Computed values

DFT-r2SCAN run on Al diffusion along the coincidence interface of Ir(111) with Ti-terminated TiN(111), matched at 16:13 surface cells, rotated by 13.9°, TiN strained by 0.8% and 0.8% (remark: this method missed its lab check; an idealized interface; metastable, as the host can rebuild around the defect) finished: Al_Ir–V_Ir pair migration barrier along [-101] = 2.64 eV, Al_Ir–V_Ir pair migration barrier along [1-21] = 2.64 eV
DFT-r2SCAN run on boundary diffusion of Al along the commensurate (coincidence) Ir(111)/3C-SiC(111) interface, Si termination, matched at 4:3 surface cells, rotated by 30°, SiC strained by 1.9% and 1.9% (remark: this method missed its lab check; an idealized interface) finished: Al_Ir–V_Ir pair migration barrier along [-101] = 2.74 eV, Al_Ir–V_Ir pair migration barrier along [1-21] = 2.74 eV